Calculated properties

CaAg$_2$O$_4$ (I4$_1$/a), point defect Ag$_{i}$, in equilibrium with the phases into which the crystal would decompose; r2SCAN with HSE06 band edges (remark: further charges may be stable); formation energy (charge +3, Fermi level at VBM): -0.45 eV; formation energy (charge +2, Fermi level at VBM): 0.11 eV
BaCu$_2$O$_2$ (I4$_1$/amd), point defect La$_{Ba}$, in the growth that favours it most; r2SCAN with HSE06 band edges (remark: further charges may be stable); formation energy (charge +1, Fermi level at VBM): 0.04 eV; formation energy (charge 0, Fermi level at VBM): 2.60 eV; formation energy (charge -1, Fermi level at VBM): 5.83 eV
LaTmO$_3$ (Pnma), point defect Tm$_{La}$, in the growth that favours it most; r2SCAN with HSE06 band edges (remark: further charges may be stable); formation energy (charge +1, Fermi level at VBM): 0.05 eV
pseudowollastonite-type BaGeO$_3$ (C2/c), point defect Co$_{Ge}$, site 8f at 0.12 0.46 0.25, in the growth that favours it most; r2SCAN with HSE06 band edges; formation energy (charge +1, Fermi level at VBM): -0.29 eV; formation energy (charge 0, Fermi level at VBM): 0.97 eV